{"formula": "CuAl₂Ru₂", "sg": "P4/m", "xc": "r²SCAN+rVV10", "average DOS within approximately ±0.4 eV of the Fermi level [states/eV per atom]": 0.602}
{"formula": "TaNiP", "sg": "Pnma", "xc": "r²SCAN+rVV10", "average DOS within approximately ±0.4 eV of the Fermi level [states/eV per atom]": 0.302}
{"formula": "germanium(II) telluride", "sg": "Fmmm", "xc": "HISS", "average DOS within approximately ±0.4 eV of the Fermi level [states/eV per atom]": 0.170}
{"formula": "PtNi₇Ge₅Si₃", "sg": "Pm", "case": "manganese replacing nickel (Mn_Ni) (site 2 of 7), 1-in-14 replacement", "xc": "vdW-DF2", "average DOS within approximately ±0.4 eV of the Fermi level [states/eV per atom]": 0.354, "spin polarisation near the Fermi level [%]": -10.36, "net spin magnetic moment per cell [Bohr magnetons]": 1.641, "largest on-site spin moment [Bohr magnetons]": 1.906}